Computed values

When rhombohedral Au3 Ge1 Sr2 (space group R-3m) is calculated with r2SCAN, the c<sub>33</sub> is 101.7 GPa, the c<sub>44</sub> is 22.50 GPa, the Poisson's ratio (Hill) is 0.346, the polycrystalline longitudinal elastic wave velocity v<sub>l</sub> is 3.180 km s⁻¹, the speed of sound (shear waves, polycrystal) is 1.543 km s⁻¹ and the θ<sub>D</sub> from elastic constants is 182.4 K.